Computed values

Si(100)-(2×1) with two F atoms per dimer, one at each end, C atom (in C5H2F6O2; bonded to 3 F and C; C-F 1.33 to 1.36 Å, C-C 1.54 Å) of reacted hexafluoroacetylacetone (enol) (inserted into a surface Si-Si bond), coverage 0.85 per nm² by PBEsol ΔSCF on r²SCAN+rVV10 geometries (remark: its lab check passed, but had no case like this; other products may be lower) => C 1s binding energy (referenced to the vacuum level of the adsorbate-free surface, calibrated to one measured line) 297.55 eV
bare (111)-oriented platinum surface, C atom (in C2H6N; bonded to 3 H and N; one of 2 alike) of the adsorbed product of the step Ti(NMe2)4 → Ti(NMe2)3* + NMe2*, coverage 0.94 per nm² by PBEsol ΔSCF on r²SCAN+rVV10 geometries (remark: its lab check passed, but had no case like this; the program warned about the relaxation's electronic state; the product may have lower forms) => C 1s binding energy (referenced to the Fermi level, calibrated to one measured line) 284.97 eV
a-Al2O3 with OH coverage of 7.2 nm⁻², C atom (in a molecule with no bond to the surface; bonded to H, 2 C and Ru; C-C 1.42 to 1.43 Å, C-Ru 2.19 Å; one of 2 alike) of intact adsorbed tricarbonyl(1,3-cyclohexadiene)ruthenium, coverage 0.90 per nm² by PBEsol ΔSCF on r²SCAN+rVV10 geometries (remark: its lab check passed, but had no case like this; one small patch, and a learned potential made the glass; the surface is metastable, as it has a lower form) => C 1s binding energy (referenced to the vacuum level of the adsorbate-free surface, calibrated to one measured line) 290.68 eV
α-cristobalite SiO2(101) with 4.9 single silanols per nm², C atom (in C4H13N2O3Si; bonded to 3 H and N; one of 4 alike) of the adsorbed product of the step O-SiH(NMe2)2* + O3 → O-Si(NMe2)2(OOOH)* (earlier: SiH(NMe2)3 binds at O-H and loses NMe2 as HNMe2), coverage 0.61 per nm² by PBEsol ΔSCF on r²SCAN+rVV10 geometries (remark: its lab check passed, but had no case like this; the product may have lower forms) => C 1s binding energy (referenced to the vacuum level of the adsorbate-free surface, calibrated to one measured line) 291.12 eV
bare (0001)-oriented ruthenium surface, C atom (bonded to H and 2 C, and to Ru of the surface; C-C 1.44 to 1.45 Å, C-surface Ru 2.42 Å) of intact adsorbed Mo(C6H6)2, coverage 0.99 per nm² by r²SCAN ΔSCF on r²SCAN+rVV10 geometries (remark: its lab check passed, but had no case like this; partly dissociated, with a bond stretched by over 18%; at best metastable, as a reacted form is lower) => C 1s binding energy (referenced to the Fermi level, calibrated to one measured line) 284.51 eV
(0001)-oriented AlN with three-quarters of a monolayer of fluorine atoms, referenced to the topmost aluminum layer, C atom (bonded to 3 H and C; C-C 1.47 Å) of intact adsorbed acetylacetone (enol), coverage 1.00 per nm² by HSE06 ΔSCF on r²SCAN+rVV10 geometries (remark: its lab check passed, but had no case like this; the slab has an unscreened polarization field; the slab's own field lowers the top's lines by roughly 0.55 eV against the substrate's; a bond of the surface opens) => C 1s binding energy (referenced to the vacuum level of the adsorbate-free surface, calibrated to one measured line) 290.66 eV
pristine (010) facet of β-phase Ga2O3, C atom (in C4F5; bonded to F and C, and to O of the surface) of reacted hexafluorobutadiene (split into F (on Ga) and C4F5 (on Ga and O)), coverage 0.73 per nm² by r²SCAN ΔSCF on r²SCAN+rVV10 geometries (remark: its lab check passed, but had no case like this; the surface is metastable, as it has a lower form; other products may be lower; less sure, as electrons probably drifted into a level that the hole pulls down) => C 1s binding energy (referenced to the vacuum level of the adsorbate-free surface, calibrated to one measured line) 295.31 eV
clean (101) face of TiO2 in the anatase structure, C atom (bonded to 2 C and F; one of 2 alike) of intact adsorbed hexafluorobutadiene, coverage 0.86 per nm² by PBEsol ΔSCF on r²SCAN+rVV10 geometries (remark: its lab check passed, but had no case like this; at best metastable, as a reacted form is lower) => C 1s binding energy (referenced to the vacuum level of the adsorbate-free surface, calibrated to one measured line) 293.38 eV
hydroxylated hexagonal La2O3(0001) (10.0 OH/nm²), C atom (in C4H12N2Ti; bonded to 3 H and N; one of 4 alike) of the adsorbed product of the step O-H* + O-Ti(NMe2)3* → (O)2Ti(NMe2)2* + HNMe2 (earlier: Ti(NMe2)4 binds at O-H and loses NMe2 as HNMe2), coverage 0.83 per nm² by PBEsol ΔSCF on r²SCAN+rVV10 geometries (remark: its lab check passed, but had no case like this; one of several forms of this termination; the surface is metastable, as it has a lower form; the product may have lower forms; a little less sure, as it converged slowly) => C 1s binding energy (referenced to the vacuum level of the adsorbate-free surface, calibrated to one measured line) 289.66 eV
bare Cu2O (111) substrate, C atom (bonded to H, O and 2 C) of intact adsorbed iPrOH, coverage 0.81 per nm² by r²SCAN ΔSCF on r²SCAN+rVV10 geometries (remark: its lab check passed, but had no case like this; another termination may be more stable; the surface is metastable, as it has a lower form; includes a rearrangement of the slab; less sure, as electrons probably drifted into a level that the hole pulls down) => C 1s binding energy (referenced to the vacuum level of the adsorbate-free surface, calibrated to one measured line) 292.24 eV
bare monoclinic HfO2(001), C atom (bonded to 3 H and C; one of 2 alike) of intact adsorbed AlMe2(OiPr), coverage 0.95 per nm² by PBEsol ΔSCF on r²SCAN+rVV10 geometries (remark: its lab check passed, but had no case like this; the surface is metastable, as it has a lower form; at best metastable, as a reacted form is lower; a bond of the surface opens) => C 1s binding energy (referenced to the vacuum level of the adsorbate-free surface, calibrated to one measured line) 290.11 eV
bare (110)-oriented molybdenum surface, C atom (bonded to H and 2 C, and to Mo of the surface; C-C 1.49 Å, C-surface Mo 2.09 Å; one of 2 alike) of intact adsorbed Mo(C6H6)2, coverage 0.89 per nm² by PBEsol ΔSCF on r²SCAN+rVV10 geometries (remark: its lab check passed, but had no case like this; partly dissociated, with a bond stretched by over 18%) => C 1s binding energy (referenced to the Fermi level, calibrated to one measured line) 283.96 eV
surface-hydroxylated m-ZrO2(-111) (4.5 OH_br/nm²), C atom (bonded to H, 2 C and Hf; C-C 1.46 Å, C-Hf 2.42 Å) of intact adsorbed HfCp2Cl2, coverage 0.75 per nm² by r²SCAN ΔSCF on r²SCAN+rVV10 geometries (remark: its lab check passed, but had no case like this; partly dissociated, with a bond stretched by over 18%; at best metastable, as a reacted form is lower; a bond of the surface opens) => C 1s binding energy (referenced to the vacuum level of the adsorbate-free surface, calibrated to one measured line) 288.12 eV
bare (100)-oriented germanium surface with asymmetric dimers in a primitive (2×2) pattern, C atom (in C4H10N; bonded to 2 H, N and C; one of 2 alike) of the adsorbed product of the step SiH2(NEt2)2 → SiH2(NEt2)* + NEt2*, coverage 0.78 per nm² by PBEsol ΔSCF on r²SCAN+rVV10 geometries (remark: its lab check passed, but had no case like this; the product may have lower forms) => C 1s binding energy (referenced to the vacuum level of the adsorbate-free surface, calibrated to one measured line) 290.13 eV
H-terminated Si0.5Ge0.5(100)-(2×1) (one H per dimer atom), C atom (in C6H18N3Ti; bonded to 3 H and N; one of 6 alike) of the adsorbed product of the step Si-H* + Ti(NMe2)4 → Si-Ti(NMe2)3* + HNMe2, coverage 0.82 per nm² by HSE06 ΔSCF on r²SCAN+rVV10 geometries (remark: its lab check passed, but had no case like this; one random arrangement of the alloy; the product may have lower forms) => C 1s binding energy (referenced to the vacuum level of the adsorbate-free surface, calibrated to one measured line) 290.29 eV
bare GaN (10-10) substrate, C atom (in CH3; bonded to 3 H, and to Ga of the surface; one of 2 alike) of reacted AlMe3 (split into CH3Al (on Ga and N) and 2 × CH3 (on Ga)), coverage 1.01 per nm² by PBEsol ΔSCF on r²SCAN+rVV10 geometries (remark: its lab check passed, but had no case like this; other products may be lower) => C 1s binding energy (referenced to the vacuum level of the adsorbate-free surface, calibrated to one measured line) 288.52 eV